Simulation summary

When silicon carbide [P63/mmc, no. 194] is calculated with r2SCAN+rVV10 (remark: doubtful: it includes the strain energy of another functional's geometry), the relative energy E_rel (reference: R3m structure) is 840.1 meV/atom.